Compound, Method, Remark, Result
Pb monomer on Cu(110), r2SCAN+rVV10, this method missed its lab check on barriers, activation energy for adatom hopping along the easiest direction 0.211 eV; activation energy for adatom hopping in the second easiest direction 1.072 eV; exchange diffusion barrier with a surface atom 0.429 eV
a single Sb adatom on Al(110), r2SCAN+rVV10, this method missed its lab check on barriers, activation energy for adatom hopping along the easiest direction 0.731 eV; activation energy for adatom hopping in the second easiest direction 0.741 eV; exchange diffusion barrier with a surface atom 0.771 eV
one Co adatom on the Rh(111) surface biaxially compressed by 1.5%, RPBE, not checked against measurements, activation energy for adatom hopping along the easiest direction 0.141 eV
"single W adatom on Pt(1 ML, pseudomorphic)/Ir(111)", RPBE, not checked against measurements; the added element's arrangement is assumed, activation energy for adatom hopping along the easiest direction 0.286 eV; exchange diffusion barrier with a surface atom 0.566 eV
single Cr_ad on Si(111) with all top-layer Si atoms singly F-terminated, r2SCAN+rVV10, this method missed its lab check on barriers; an idealized termination, activation energy for adatom hopping along the easiest direction 0.128 eV